DFT results

r2SCAN-D4//ωB97X-D3(BJ) gives a ligand-exchange intermediate for RhCl₃(g) + Ga(CH₃)₃(g) → Rh(CH₃)Cl₂(g) + Ga(CH₃)₂Cl(g) (on the singlet surface, new bonds made with the old ones still present) (remark: not checked against measurements; a ground state's spin is unsure) an enthalpy relative to the separated reactants at 298 K of -140.4 kJ mol⁻¹.
DD-PBE0 on HSE06 geometries predicts that the F_{O}–N_{O} pair in θ-Al₂O₃ (space group C2/m) (charge -1, spin 1/2, on the O site with 3 Al at a mean 1.83 Å and the O site with 4 Al at a mean 1.93 Å, about C1 symmetry, nucleus: Al with 6 O at 1.78 to 2.04 Å, 3.23 Å from the atom with the most spin) (remark: this charge is never the stable one; the isotropic part lacks core polarization) has a ²⁷Al isotropic hyperfine coupling constant of 76.0 MHz and a ²⁷Al anisotropic hyperfine constant b (A∥ = a + 2b) of 2.89 MHz.
LDA on r2SCAN+rVV10 geometries gives the TiN/o-HfO₂/TiN stack in short circuit ((001)-oriented Pca2_1 film, Ti-terminated (111) electrodes) (8 cation planes thick, rock-salt TiN strained to fit the film, abrupt single-domain model, polarization counted from cubic fluorite, with 1/2 O removed and 1/2 F added for each outermost cation at its top interface, at the top electrode) (remark: the same calculation in r2SCAN+rVV10 missed its lab check; includes any change in the interface's bonding) a Φn(P away from electrode) − Φn(P toward electrode) of 0.28 eV.
r2SCAN with HSE06 band edges gives Bᵢ in baddeleyite (ZrO₂) (remark: a lower state may be missing; such peaks were too low in GaN) a peak photon energy emitted if hole capture by the -3 charge state is radiative of 3.64 eV.